Simulation summary

- tetragonal AuAs [P42/mmc, #131]: r2SCAN interband ε2 (0.5 eV) 0.00, interband ε2 (0.75 eV) 0.04, interband ε2 (1 eV) 2.0, interband ε2 (1.25 eV) 19, interband ε2 (1.5 eV) 22, interband ε2 (2 eV) 17
- Sc3IrPd2Al3 [P-62m]: r2SCAN interband ε2 (3 eV) 12, interband ε2 (5 eV) 8.1
- orthorhombic Cu6Au5Si [Immm, #71]: r2SCAN interband ε2 (3 eV) 7.7, interband ε2 (5 eV) 5.7
- tetragonal La2Ni4PdSi3 [P-4m2, #115]: r2SCAN interband ε2 (3 eV) 9.8, interband ε2 (5 eV) 8.5
- tetragonal AuSn3 [I4/mmm, #139]: r2SCAN interband ε2 (3 eV) 6.8, interband ε2 (5 eV) 3.7
- rhombohedral Sc4Pd2CuZn [R-3m, #166]: r2SCAN interband ε2 (0.5 eV) 90, interband ε2 (0.75 eV) 22, interband ε2 (1 eV) 10, interband ε2 (1.25 eV) 5.8, interband ε2 (1.5 eV) 6.3, interband ε2 (2 eV) 5.6
- orthorhombic Sr2Rh2Ga [Immm, #71]: r2SCAN interband ε2 (0.5 eV) 37, interband ε2 (0.75 eV) 23, interband ε2 (1 eV) 19, interband ε2 (1.25 eV) 12, interband ε2 (1.5 eV) 10, interband ε2 (2 eV) 13
- Nb2CS MAX phase [P63/mmc, #194]: r2SCAN interband ε2 (0.5 eV) 52, interband ε2 (0.75 eV) 48, interband ε2 (1 eV) 49, interband ε2 (1.25 eV) 52, interband ε2 (1.5 eV) 33, interband ε2 (2 eV) 15
- SrRh4Sn6 [I-42m]: r2SCAN interband ε2 (3 eV) 17, interband ε2 (5 eV) 8.5
- hexagonal TiPt3 [P63/mmc, #194]: r2SCAN interband ε2 (0.5 eV) 30, interband ε2 (0.75 eV) 39, interband ε2 (1 eV) 40, interband ε2 (1.25 eV) 36, interband ε2 (1.5 eV) 43, interband ε2 (2 eV) 42
- tetragonal MnNiCu2 [I-4m2, #119]: r2SCAN interband ε2 (3 eV) 14, interband ε2 (5 eV) 6.7
- monoclinic Y6Sb5Se [C2/m, #12]: r²SCAN+rVV10 interband ε2 (0.5 eV) 1.1, interband ε2 (0.75 eV) 0.33, interband ε2 (1 eV) 1.3, interband ε2 (1.25 eV) 6.3, interband ε2 (1.5 eV) 7.6, interband ε2 (2 eV) 11
- Co7NiSi16 [Fm-3m]: r2SCAN interband ε2 (0.5 eV) 38, interband ε2 (0.75 eV) 22, interband ε2 (1 eV) 7.1, interband ε2 (1.25 eV) 3.7, interband ε2 (1.5 eV) 2.7, interband ε2 (2 eV) 4.0
- SrCu3Al5 [Cmcm]: r2SCAN interband ε2 (3 eV) 16, interband ε2 (5 eV) 4.6
- monoclinic WMo4Al [C2/m, #12]: r2SCAN interband ε2 (0.5 eV) 73, interband ε2 (0.75 eV) 53, interband ε2 (1 eV) 49, interband ε2 (1.25 eV) 48, interband ε2 (1.5 eV) 40, interband ε2 (2 eV) 33
- tetragonal Ba2BiO4 [I4/mmm, #139]: r2SCAN interband ε2 (3 eV) 1.6, interband ε2 (5 eV) 3.7